formula & space group & method & formation energy from the elements [eV atom⁻¹] \\
\hline
VSn₂ & P6₄22 & MACE-MPA-0 (machine-learned potential) & 0.20 \\
Y2CoPt & P4/mmm & DFT-LDA & -0.67 \\